α-quartz SiO2(0001) with 9.7 geminal silanols per nm², ordered monolayer of the silanetriol C6H8O3Si (O-H* + R-Si(OH)3 → O-Si(OH)2R* + H2O, R = phenyl), 3.25 molecules per nm², 2 per cell; optB88-vdW on rev-vdW-DF2 geometries (remark: this kind of calculation missed its lab check; such changes were mostly too negative; the silanes aren't cross-linked); coating-induced work function change Δφ from the vacuum level shift under flat-band conditions: -1.48 eV
N(CH3)2* → CH3NCH2* + H* on Cu(111); harmonic transition-state theory on r2SCAN+rVV10//rev-vdW-DF2 (remark: the same calculation in rev-vdW-DF2 missed its lab check on barriers); log10 of the forward rate coefficient in s⁻¹ at 200 °C: 4.1; log10 of the forward rate coefficient in s⁻¹ at 300 °C: 5.8; log10 of the forward rate coefficient in s⁻¹ at 400 °C: 7.0; log10(k_rev/s⁻¹) at 300 °C, per site at unit coverages: 5.7